Calculated properties

HfSnSe2Te2 (Pm) | PBE+D3(BJ) | near-Fermi-level density of states (DOS, window half-width ≈ 0.2 eV) 0.259 states/eV per atom
Pt-Cu-Al compound PtCuAl₄ (I422), (100) surface, 9.1 Å film | DFT-LDA (remark: doubtful) | near-Fermi-level density of states (DOS, window half-width ≈ 0.2 eV) 0.312 states/eV per atom
chromium (Cr), film, in (001) orientation,, about 10 Å thick, with Mn for the outermost Cr | DFT (PBEsol) (remark: doubtful) | near-Fermi-level density of states (DOS, window half-width ≈ 0.2 eV) 0.636 states/eV per atom | DOS spin polarization near E_F 1.56 % | maximum atom-resolved spin moment 3.165 μB
titanium molybdenum carbide TiMoC (P3m1), (112̄0) surface, 7.5 Å film | DFT (PBEsol) | near-Fermi-level density of states (DOS, window half-width ≈ 0.2 eV) 0.762 states/eV per atom
GeSe2 (P-3m1), sheet, 3 layers | RPBE+D3 | near-Fermi-level density of states (DOS, window half-width ≈ 0.2 eV) 0.221 states/eV per atom
CaMgGe₂Si₂ (R3m), (112̄0) surface, 5.8 Å film | r2SCAN meta-GGA | near-Fermi-level density of states (DOS, window half-width ≈ 0.2 eV) 0.507 states/eV per atom
Hf₅C₂N₃ (R3̄m) | r2SCAN meta-GGA | near-Fermi-level density of states (DOS, window half-width ≈ 0.2 eV) 0.219 states/eV per atom
HfPtGe2 (Pmn21) | r2SCAN meta-GGA | near-Fermi-level density of states (DOS, window half-width ≈ 0.2 eV) 0.357 states/eV per atom
L12 Ni3Fe (Pm-3m), (111) surface, 4.1 Å film | vdW-DF-cx | near-Fermi-level density of states (DOS, window half-width ≈ 0.2 eV) 1.240 states/eV per atom | DOS spin polarization near E_F -67.86 % | maximum atom-resolved spin moment 2.885 μB
tin triphosphide (SnP₃) (R3̄m), (101̄1) surface, 16.3 Å film | DFT (PBEsol) | near-Fermi-level density of states (DOS, window half-width ≈ 0.2 eV) 0.196 states/eV per atom
aluminum phosphide (AlP), film, in (110) orientation,, about 10 Å thick, with Sb for the outermost P | DFT (PBEsol) | near-Fermi-level density of states (DOS, window half-width ≈ 0.2 eV) 0.097 states/eV per atom
MoPI (P6₃mc), 2D sheet, 3 layers | rev-vdW-DF2 | near-Fermi-level density of states (DOS, window half-width ≈ 0.2 eV) 0.407 states/eV per atom
Li-Hg compound LiHg₃ (P6₃/mmc), (0001) surface, 9.6 Å film | vdW-DF-cx (remark: doubtful) | near-Fermi-level density of states (DOS, window half-width ≈ 0.2 eV) 0.400 states/eV per atom
D1a WNi₄ | revPBE | near-Fermi-level density of states (DOS, window half-width ≈ 0.2 eV) 0.906 states/eV per atom
ordered In₀.₅Ga₀.₅Bi, film, in (001) orientation,, about 15 Å thick, with As for the outermost Bi | DFT (PBEsol) | near-Fermi-level density of states (DOS, window half-width ≈ 0.2 eV) 0.381 states/eV per atom
PtNi6 (C2/m), (100) surface, 14.9 Å film | DFT-LDA | near-Fermi-level density of states (DOS, window half-width ≈ 0.2 eV) 1.659 states/eV per atom | DOS spin polarization near E_F -72.50 % | maximum atom-resolved spin moment 0.758 μB
Na-Bi compound NaBi (P4/mmm), (110) surface, 4.8 Å film | r2SCAN meta-GGA | near-Fermi-level density of states (DOS, window half-width ≈ 0.2 eV) 0.253 states/eV per atom
yttrium nickel borocarbide (YNi₂B₂C) (I4/mmm), (100) surface, 7.0 Å film | DFT (PBEsol) | near-Fermi-level density of states (DOS, window half-width ≈ 0.2 eV) 0.472 states/eV per atom
rhodium (Rh) (Fm3̄m), (311) surface, 3.4 Å film | DFT (PBE) | near-Fermi-level density of states (DOS, window half-width ≈ 0.2 eV) 1.966 states/eV per atom
fcc copper, (110) surface, 7.5 Å film | DFT-LDA (remark: doubtful) | near-Fermi-level density of states (DOS, window half-width ≈ 0.2 eV) 0.291 states/eV per atom
NbPSe (Immm), (100) surface, 8.6 Å film | r2SCAN meta-GGA | near-Fermi-level density of states (DOS, window half-width ≈ 0.2 eV) 0.462 states/eV per atom
B19 MoIr (Pmma) | r2SCAN meta-GGA | near-Fermi-level density of states (DOS, window half-width ≈ 0.2 eV) 0.658 states/eV per atom | average Fermi velocity 5.617 10⁵ m/s
hafnium niobium nitride HfNbN₂ (C2/m), (010) surface, 4.6 Å film | r2SCAN meta-GGA | near-Fermi-level density of states (DOS, window half-width ≈ 0.2 eV) 0.672 states/eV per atom
3R-CaSi2 (R-3m), (10-11) surface, 6.5 Å film | DFT (PBEsol) | near-Fermi-level density of states (DOS, window half-width ≈ 0.2 eV) 0.426 states/eV per atom
NiAgCu2 (I-4m2), (100) surface, 5.5 Å film | r2SCAN meta-GGA | near-Fermi-level density of states (DOS, window half-width ≈ 0.2 eV) 0.623 states/eV per atom
NbTiN2 (P-3m1), (10-10) surface, 10.1 Å film | r2SCAN meta-GGA | near-Fermi-level density of states (DOS, window half-width ≈ 0.2 eV) 0.511 states/eV per atom
TiVGe₂Si₂ (F222), (110) surface, 8.4 Å film | DFT (PBE) | near-Fermi-level density of states (DOS, window half-width ≈ 0.2 eV) 0.787 states/eV per atom
tungsten molybdenum nitride WMoN (I4̄m2) | DFT-LDA | near-Fermi-level density of states (DOS, window half-width ≈ 0.2 eV) 0.653 states/eV per atom
Cu-Au-Sn compound CuAuSn, film, in (001) orientation,, about 13 Å thick ({001} on the underlying tetragonal axes), with In for the outermost Sn | DFT (PBE) (remark: doubtful) | near-Fermi-level density of states (DOS, window half-width ≈ 0.2 eV) 0.401 states/eV per atom
TiVSi4 (Amm2), (010) surface, 6.9 Å film | rVV10 | near-Fermi-level density of states (DOS, window half-width ≈ 0.2 eV) 0.537 states/eV per atom
ω-titanium, (112̄0) surface, 4.6 Å film | DFT (PBE) | near-Fermi-level density of states (DOS, window half-width ≈ 0.2 eV) 2.312 states/eV per atom
zirconium tungsten titanium carbide ZrWTi₂C₄ (R3̄m) | DFT (PBEsol) | near-Fermi-level density of states (DOS, window half-width ≈ 0.2 eV) 0.279 states/eV per atom